First-principles data

formula & space group & case & functional & remark & result \\
\hline
monoclinic Pt$_3$Cu$_2$Al$_{10}$ & C2/m & V$_\text{Al}$[0] center (site 2 of 5), 45-atom supercell, referenced to the pure elements & DFT-HSE06 & doubtful: it includes the strain energy of another functional's geometry & formation energy 2.28 eV \\
Ge2Si3C5 & Imm2 & sheet, 2 layers & DFT-PBEsol & - & density of states within about 0.2 eV of the Fermi level 0.149 states/eV per atom \\
rhombohedral ScZrPSe(11$\bar{2}$0) slab & R3m & 7.3-Å-thick slab & HISS & - & calculated band gap 0.00 eV \\
monoclinic Mg$_3$IrZn$_8$ & Cm & V$_\text{Mg}$[0] center (next to 1 Ir, 3 Mg and 12 Zn), periodic cell with 36 atoms & DFT-HSE06 & - & density of states within about 0.4 eV of the Fermi level 0.164 states/eV per atom \\
beta-Y2NCl3 & C2/m & - & DFT-r2SCAN & - & mean electron effective mass 1.41 electron masses \\
orthorhombic MgHgZnS$_3$(010) slab & Imm2 & 8.0-Å-thick slab & DFT-HSE06 & - & calculated smallest direct gap 2.536 eV \\
tetragonal Hf$_4$NbC$_5$(100) slab & I4/m & 10.8-Å-thick slab & DFT-r2SCAN & - & mean distance to the nearest neighbour 2.203 Å; distance between the film's outermost nuclei 10.19 Å; shortest distance between two atoms 2.069 Å \\
orthorhombic Ag$_5$Cu & Amm2 & - & TASK & - & density of states within about 0.4 eV of the Fermi level 0.253 states/eV per atom \\